Rh_6 on OH-covered monoclinic HfO2(-111) (terminal OH: 2.3 nm⁻², bridging OH: 2.3 nm⁻²), most stable 3D or vertical isomer
functional: r2SCAN+rVV10
shortest Rh-Rh distance within the cluster: 2.39 Å
shortest distance to a surface O atom: 2.05 Å
net Bader charge on the cluster: 0.04 e
net Hirshfeld spin moment on the cluster: 2.1 μB
adhesion energy against the free cluster frozen in this shape (positive if bound): 6.64 eV